Calculated properties

Calculations on Gd3Si5/GaSb (110) with DFT (r2SCAN) yield an interface energy of -0.132 J/m².
Calculations on hexagonal Ru (10-10)/tetragonal TiAl3 (112), lattice match 2 with r2SCAN+rVV10 yield a work of separation of 4.84 J/m², a shortest distance across of 2.30 Å and a contact potential of 0.658 eV.
Calculations on orthorhombic PtSi (101)/orthorhombic PbBr2 (001) with r2SCAN+rVV10 yield a shortest distance across of 2.48 Å and an interface dipole of 0.368 eV.
With r2SCAN with HSE06 band edges, we obtain for Sb on AlGaAs2(001) (remark: this method failed a lab check: a barrier's change between two contacts on one III–V crystal; this method failed a lab check: a barrier's change between two nitrides or other such compounds on Si or Ge) an electron barrier of 0.992 eV and a hole barrier of 0.748 eV.
Calculations on face-centered cubic Ag (111) on an orthorhombic SrCaSn (001) substrate with r2SCAN+rVV10 with HSE06 band edges (remark: this method failed a lab check: a barrier's change between two metals on one substrate) yield an electron barrier of 0.430 eV and a hole barrier of 0.189 eV.
With r2SCAN+rVV10 with HSE06 band edges, we obtain for tetragonal Nb4O5 (100) on a tetragonal CuAlS2 (101) substrate (remark: this method failed a lab check: a barrier's change between two metals on one substrate) an electron barrier of 1.55 eV and a hole barrier of 1.59 eV.
Calculations on tetragonal ThOS (001)/cubic SrTiO3 (100), lattice match 2 with r2SCAN+rVV10 yield a work of separation of 0.749 J/m², a shortest distance across of 2.09 Å and an interface dipole of 0.571 eV.
Calculations on α-Co2Si (001)/hexagonal AlN (11-20) with r2SCAN+rVV10 yield a shortest distance across of 1.82 Å and an interface dipole of 0.690 eV.
With r2SCAN+rVV10 with HSE06 band edges, we obtain for the orthorhombic In4Te3 (100)/rhombohedral La2GeI2 (0001) heterojunction a valence offset (film less substrate) of 0.405 eV and a conduction offset (film less substrate) of 0.236 eV.
Calculations on α-W (110) on an orthorhombic Ag2BaSnS4 (010) substrate with r2SCAN+rVV10 with HSE06 band edges (remark: this method failed a lab check: a barrier's change between two metals on one substrate) yield an electron barrier of 0.972 eV and a hole barrier of 0.349 eV.
Calculations on Pm-3m YZn(100) on Fm-3m BaO(100) with r2SCAN+rVV10 with HSE06 band edges (remark: this method failed a lab check: a barrier's change between two metals on one substrate) yield an electron barrier of 0.397 eV and a hole barrier of 2.83 eV.
Calculations on cubic AlAs (110)/cubic NaF (100) with r2SCAN+rVV10 yield a work of separation of 0.454 J/m², a shortest distance across of 1.79 Å and an interface dipole of 2.17 eV.